Simulation summary

* In₂SbTe in P4/mmm: r2SCAN+rVV10 mass density 6.98 g/cm^3, energy above the lowest-energy combination of other phases 67 meV atom⁻¹, E_coh per atom 2.90 eV/atom, Fermi-level density of states 0.30 per eV per atom
* Ni₂Ir₃TaO₁₂ in Cmmm: r²SCAN mass density 9.23 g/cm^3, energy above the lowest-energy combination of other phases 59 meV atom⁻¹, E_coh per atom 5.37 eV/atom, Fermi-level density of states 0.24 per eV per atom
* TiAl₃ in I4/mmm: r²SCAN mass density 3.43 g/cm^3, energy above the lowest-energy combination of other phases -68 meV atom⁻¹, E_coh per atom 4.30 eV/atom, Fermi-level density of states 0.31 per eV per atom; vs experiment: TiAl3 (D0_22, I4/mmm): density = 3.45 g/cm³
* ScZr₄Os₅ in R3̄m: r²SCAN mass density 13.05 g/cm^3, energy above the lowest-energy combination of other phases -1 meV atom⁻¹, E_coh per atom 7.36 eV/atom, Fermi-level density of states 0.20 per eV per atom
* Mg₃GaAlTe₄ in I4̄m2: r2SCAN+rVV10 mass density 3.95 g/cm^3, energy above the lowest-energy combination of other phases 60 meV atom⁻¹, E_coh per atom 3.20 eV/atom
* Ti₂Nb₅B in Cmcm: r²SCAN mass density 7.38 g/cm^3, energy above the lowest-energy combination of other phases 59 meV atom⁻¹, E_coh per atom 6.13 eV/atom, Fermi-level density of states 1.34 per eV per atom
* Ca₄MgAl₁₀C₁₀ in P3̄m1: r²SCAN mass density 3.02 g/cm^3, energy above the lowest-energy combination of other phases 3 meV atom⁻¹, E_coh per atom 5.20 eV/atom
* Se₂S in C2: r²SCAN mass density 3.67 g/cm^3, energy above the lowest-energy combination of other phases 36 meV atom⁻¹, E_coh per atom 2.63 eV/atom
* Cs₂TiSnW₂O₈(AsO₄)₂ in Pm: r²SCAN mass density 4.56 g/cm^3, energy above the lowest-energy combination of other phases 42 meV atom⁻¹, E_coh per atom 5.30 eV/atom
* Cs₂PtSe₁₂ in P2₁3: r2SCAN+rVV10 mass density 4.70 g/cm^3, energy above the lowest-energy combination of other phases 68 meV atom⁻¹, E_coh per atom 3.05 eV/atom
* V₂O₅ in P4/n: r2SCAN+rVV10 mass density 3.59 g/cm^3, E_coh per atom 5.93 eV/atom; vs experiment: V2O5 (Pmmn): density = 3.35 g/cm³ (298 K), cohesive energy = 5.68 eV per atom (atomization enthalpy at 298 K, from measured heats, thermochemical cycle)
* ZrNF in Pmmn: r²SCAN mass density 5.28 g/cm^3, energy above the lowest-energy combination of other phases 88 meV atom⁻¹, E_coh per atom 6.52 eV/atom